Simulation summary

3C-carborundum, silicon–carbon divacancy (v(Si)–v(C)), 3C polytype, charge -1, spin 1/2, about Cs symmetry, nucleus: C with 3 Si at 1.83 Å, with the most spin by r²SCAN on HSE06 geometries (remark: in a test radical the isotropic part was over 25% off the all-electron value) -> isotropic ¹³C hyperfine coupling a 174 MHz, axial ¹³C hyperfine coupling b (A∥ = a + 2b) 57.2 MHz
3C-SiC crystal (F-43m) with 1.5×10²¹ tin atoms per cubic centimeter incorporated on 3.12% of its carbon sites, periodic array of neutral dopants, at the undoped r2SCAN lattice, no spin-orbit coupling by r2SCAN (remark: not checked against measurements) -> dopant scattering potential for electrons (rms matrix element times cell volume, between states 1.44 Å⁻¹ apart and 0.00 eV from the band edge) 92 eV Å³
monoclinic indium gallium zinc oxide (InGaZnO4) (No. 10), vacancy–Ga complex (v(Zn)–Ga(Zn)), Ga and Zn ordered in rows, charge 0, spin 1/2, about Cs symmetry, nucleus: Ga with 5 O at 1.86 to 2.15 Å, 4.47 Å from the atom with the most spin, mean of 2 alike by DD-PBE0 on HSE06 geometries (remark: this charge is never the stable one; the isotropic part lacks core polarization) -> isotropic ⁶⁹Ga hyperfine coupling a -6.60 MHz, axial ⁶⁹Ga hyperfine coupling b (A∥ = a + 2b) 0.42 MHz
zinc-blende gallium(III) arsenide, H at the As position (H(As)), neutral, H relaxed off the site, like an interstitial beside a vacancy, 1e20 defects/cm³ by HSE06 (partly with r²SCAN force constants) + T-matrix and Boltzmann transport (remark: the same calculation in r2SCAN missed its lab check; from a small supercell, whose images affect the defect strongly; rough, as an atom is too loosely held to be harmonic) -> mean phonon-defect scattering rate from the mass change alone (0.5 THz) 0.011 ns⁻¹, mean phonon-defect scattering rate from the mass change alone (1 THz) 0.18 ns⁻¹, mean phonon-defect scattering rate from the mass change alone (1.5 THz) 1.0 ns⁻¹, mean phonon-defect scattering rate from the mass change alone (2 THz) 4.8 ns⁻¹, mean phonon-defect scattering rate from the mass change alone (3 THz) 29 ns⁻¹, mean phonon-defect scattering rate from the mass change alone (4 THz) 12 ns⁻¹